According to HSE06, NaNbN$_2$ [No. 194] has a calculated VBM–CBM gap of 1.89 eV.
According to HSE06, K$_5$NaO$_2$Cl$_2$ [No. 38] has a calculated VBM–CBM gap of 2.66 eV.
Experiment gives BiSCl (Pnma) a band gap of 1.89 eV (SbSI type). According to HSE06, demicheleite-(Cl) (bismuth sulfochloride) has a calculated VBM–CBM gap of 2.34 eV.
According to G0W0 with spin-orbit coupling, KAuF$_4$ (potassium tetrafluoroaurate) [No. 140] has a calculated VBM–CBM gap of 6.68 eV.